crystal	space group	case	method	remark	result	measured
Sn$_4$PtNiFe$_2$V$_4$	I-4	-	SCAN0	-	computed VBM–CBM gap 1.67 eV	-
D019 InNi$_3$	-	-	BLYP	-	magnetization M 0.13 μ_B/atom	-
Cd$_2$Hg$_3$Te$_5$	R-3m	-	SG4	doubtful: it includes the strain energy of another functional's geometry	E$_f$ -0.13 eV atom⁻¹	-
AlCu$_2$BaS$_4$	I-42m	-	GGA-PBEsol	-	DOS within ~0.2 eV of E$_F$ 0.461 states/eV per atom	-
SiGe7	P-4m2	-3% uniaxial strain along [001]	r²SCAN	-	lattice parameter a 4.023 angstrom; length of lattice vector c 10.93 angstrom; crystallographic density D$_x$ 5.037 g/cm3; nearest-neighbor distance averaged over all atoms 2.426 angstrom; shortest center-to-vertex distance in the Ge coordination polyhedron 2.405 angstrom; maximum first-shell Ge–neighbour separation r$_{max}$ 2.443 angstrom	-
Fe5CoPt4	Cmmm	-	r²SCAN	-	magnetization M 1.84 μ_B/atom	-
AlZr$_6$Mg	Amm2	-	PET-OMAD-S (machine-learned potential)	-	S-wave velocity of the polycrystalline material 2.504 km/s; Debye temperature from elastic constants 302.4 K	-
Sc3PbO	Pm-3m	-	SCAN	-	DOS within ~0.2 eV of E$_F$ 0.998 states/eV per atom	-
FrAg2CuSe2	C2/m	-	GAM	-	bulk elastic modulus 12 GPa	-
Al$_4$GaBP$_6$	Cm	uniaxially strained by +3% along [010]	r²SCAN	-	V/N 19.2 Å3/atom	-
GaAgLiBO$_4$	I-4	-	HSE	-	computed VBM–CBM gap 2.96 eV	-
Al$_4$CdP$_4$Te	R3m	-	PET-OMat-S (machine-learned potential)	-	lowest ω$_{opt}$(Γ) (< 0 if imaginary) 30.50 cm⁻¹	-
FeRbF$_6$	R-3	-	GGA-PBEsol	-	Debye temperature from elastic constants 200.8 K	-
BiCuRb$_2$Cs$_3$Sb	R3m	pressurized to 2 GPa	r²SCAN	-	effective mass of electrons 0.50 m0	-
BaSrAg2Te2F2	P4mm	-	evGW0@r²SCAN	-	computed direct gap E$_g$,dir 2.645 eV	-
Fe$_2$Zr$_2$Ta$_3$	C2/m	-	r²SCAN	-	DOS within ~0.2 eV of E$_F$ 0.818 states/eV per atom	-
Ga$_6$PtSr	P4/mmm	-	MACE-MPA-0 (machine-learned potential)	-	C$_{44}$ 30.63 GPa; ν$_{VRH}$ 0.302; polycrystalline longitudinal sound velocity 3.752 km/s; S-wave velocity of the polycrystalline material 1.997 km/s; Debye temperature from elastic constants 243.5 K	-
Al$_6$Pt$_5$	Immm	-	LDA	doubtful: the average over energy may be far from the value at the Fermi level itself, and can even change the other way	DOS within ~0.4 eV of E$_F$ 0.308 states/eV per atom	-
Ni2GeO4	Fd-3m	-	HSE	-	E$_f$ -1.65 eV atom⁻¹	-
Al$_8$Cu	I4/mmm	-	PET-OMat-S (machine-learned potential)	-	bulk elastic modulus 79 GPa	-
Al$_2$Ag$_3$Sr	P6/mmm	-	r²SCAN+SOC	-	V/N 20.6 Å3/atom	-
Sr2Ca2SiGe	Imma	-3% biaxial strain in the (001) plane	GLLB-SC	-	effective mass of electrons 0.44 m0	-
rutile tin dioxide	-	shear strain of +1.5% between the [110] and [001] directions	HSE	doubtful: two programs disagree under PBEsol	computed direct gap E$_g$,dir 2.900 eV	unstrained SnO2 (rutile, P42/mnm): band gap = 3.7 eV (0 K)
HgCdMgS$_3$	C222$_1$	-	PET-MAD-S 1.6+D3(BJ) (machine-learned potential)	-	E$_f$ -0.94 eV atom⁻¹	-